Within rev-vdW-DF2, NH2(ads) on CH2CHCH2-precovered Mo(110) with a CH2CHCH2 areal density of 1.8 × 10^14 cm⁻² (supercell area of 1.12 nm²) is found to have a closest N(ads)–Mo(surf) contact of 2.17 Å and a maximum N–H bond distance in the adsorbate of 1.03 Å.

Within rev-vdW-DF2, the Mo2N(001) slab (β phase, Mo/N termination) with CH3NH2 adsorbed is found to have a closest N(ads)–Mo(surf) contact of 2.26 Å, an intra-adsorbate C–H bond length of 1.10 Å, an intra-adsorbate C–N bond length of 1.48 Å and an intra-adsorbate N–H bond length of 1.03 Å.